r2SCAN, with a core hole run on pilsenite (Bi4Te3) finished: mean Te 3d5/2 BE (with core hole) = 572.95 eV, range of Te 3d5/2 core-level binding energies across sites = 0.15 eV
r2SCAN, with a core hole run on Dy7Ir2Te2 in #44 finished: mean Te 3d5/2 BE (with core hole) = 573.11 eV, range of Te 3d5/2 core-level binding energies across sites = 0.14 eV
r2SCAN, with a core hole run on TlNiTiTe3 in #11 finished: mean Te 3d5/2 BE (with core hole) = 572.20 eV, range of Te 3d5/2 core-level binding energies across sites = 0.44 eV